First-principles data

| crystal | space group | theory | remark | result | experiment |
|---|---|---|---|---|---|
| HoAgSe2 | I41md | r²SCAN | has imaginary modes | electronic permittivity 7.92; refractive index 2.81; birefringence 0.156; reflectance below the gap 0.226; electronic polarisability 16.2 Å³ per formula unit; highest polar longitudinal frequency 216 cm-1 | - |
| AlMoO₄ | Cmmm, #65 | HSE | - | electronic permittivity 5.22; refractive index 2.28; birefringence 0.552; reflectance below the gap 0.153; electronic polarisability 8.37 Å³ per formula unit | - |
| Pd₃V₂S₈ | P-3m1, #164 | r2SCAN and r2SCAN+rVV10 | - | electronic permittivity 8.85; ionic permittivity 0.45; refractive index 2.97; birefringence 0.464; reflectance below the gap 0.247; electronic polarisability 49.7 Å³ per formula unit | - |
| Ti₅TaO₁₂ | C2/m, #12 | HSE | - | electronic permittivity 7.21; refractive index 2.69; birefringence 0.992; reflectance below the gap 0.209; electronic polarisability 31.1 Å³ per formula unit | - |
| Na2Zn2Si2O7 | Ama2 | HSE | - | electronic permittivity 2.61; refractive index 1.62; birefringence 0.021; reflectance below the gap 0.055; electronic polarisability 13.3 Å³ per formula unit | - |
| Pd₂OF₂ | I4₁/amd, #141 | HSE | - | electronic permittivity 3.42; refractive index 1.85; birefringence 0.156; reflectance below the gap 0.089; electronic polarisability 10.0 Å³ per formula unit | - |
| V2F7 | C2/c | HSE | - | electronic permittivity 2.31; refractive index 1.52; birefringence 0.027; reflectance below the gap 0.043; electronic polarisability 9.36 Å³ per formula unit | - |
| CsC₂AsH₆Se₂ | C2/c, #15 | r²SCAN | - | electronic permittivity 3.18; ionic permittivity 1.66; refractive index 1.78; birefringence 0.195; reflectance below the gap 0.079; electronic polarisability 22.3 Å³ per formula unit | - |
| Ba₂YGaS₅ | P-1, #2 | HSE | - | electronic permittivity 4.82; refractive index 2.19; birefringence 0.052; reflectance below the gap 0.140; electronic polarisability 31.4 Å³ per formula unit | - |
| olivine-type NaTmGeO₄ | - | r²SCAN | - | electronic permittivity 3.07; ionic permittivity 5.15; refractive index 1.75; birefringence 0.040; reflectance below the gap 0.075; electronic polarisability 9.12 Å³ per formula unit | - |
| BaIn₂Te₄ | Cccm, #66 | r2SCAN and r2SCAN+rVV10 | - | electronic permittivity 7.47; ionic permittivity 3.82; refractive index 2.73; birefringence 0.427; reflectance below the gap 0.215; electronic polarisability 43.1 Å³ per formula unit | - |
| TlAgI₂ | I4/mcm, #140 | HSE | - | electronic permittivity 5.92; refractive index 2.43; birefringence 0.055; reflectance below the gap 0.174; electronic polarisability 19.5 Å³ per formula unit | - |
| Nb₃Si(PO₄)₆ | R3, #146 | PBEsol+U | has imaginary modes | electronic permittivity 3.42; refractive index 1.85; birefringence 0.045; reflectance below the gap 0.089; electronic polarisability 49.3 Å³ per formula unit; highest polar longitudinal frequency 1285 cm-1 | - |
| CaBi₂PdO₆ | R3, #146 | r²SCAN | - | electronic permittivity 6.76; ionic permittivity 34.0; refractive index 2.60; birefringence 0.100; reflectance below the gap 0.197; electronic polarisability 22.1 Å³ per formula unit | - |
| α-TiNI | Pmmn, #59 | HSE | - | electronic permittivity 8.12; refractive index 2.85; birefringence 0.850; reflectance below the gap 0.231; electronic polarisability 10.5 Å³ per formula unit | - |
| Rb₂ThF₆ | P-62m, #189 | HSE | - | electronic permittivity 2.22; refractive index 1.49; birefringence 0.026; reflectance below the gap 0.039; electronic polarisability 10.8 Å³ per formula unit | - |
| La₄Si₂O₇Se₃ | I4₁/amd, #141 | r²SCAN | - | electronic permittivity 5.16; ionic permittivity 12.8; refractive index 2.27; birefringence 0.025; reflectance below the gap 0.151; electronic polarisability 38.7 Å³ per formula unit | - |
| TlBiTe2 | R-3m | HSE | - | electronic permittivity 22.4; refractive index 4.73; birefringence 0.303; reflectance below the gap 0.424; electronic polarisability 29.1 Å³ per formula unit | - |
| Pb₄Cu(SO₄)₂(OH)₆ | P-1, #2 | HSE | - | electronic permittivity 3.35; refractive index 1.83; birefringence 0.056; reflectance below the gap 0.086; electronic polarisability 34.7 Å³ per formula unit | refractive index 1.871 (chenite, single crystal, at 589 nm, least principal value) |
| AgFeF4 | Cmcm | r2SCAN+U and HSE06 | - | electronic permittivity 2.65; ionic permittivity 6.20; refractive index 1.63; birefringence 0.023; reflectance below the gap 0.057; electronic polarisability 7.00 Å³ per formula unit | - |
| NaHSeO₄ | P2₁/c, #14 | HSE | - | electronic permittivity 2.33; refractive index 1.53; birefringence 0.037; reflectance below the gap 0.044; electronic polarisability 6.65 Å³ per formula unit | - |
| SrCaZnP₂ | Cmc2₁, #36 | HSE | - | electronic permittivity 7.66; refractive index 2.77; birefringence 0.124; reflectance below the gap 0.220; electronic polarisability 20.2 Å³ per formula unit | - |
| MnNbMoO₆ | P4₂nm, #102 | HSE | - | electronic permittivity 6.64; refractive index 2.58; birefringence 0.133; reflectance below the gap 0.194; electronic polarisability 16.2 Å³ per formula unit | - |
| V₂O₅ | Pnma, #62 | HSE | - | electronic permittivity 3.70; refractive index 1.92; birefringence 0.275; reflectance below the gap 0.100; electronic polarisability 11.4 Å³ per formula unit | V2O5 (Pmmn): electronic permittivity 4, refractive index 2.42 |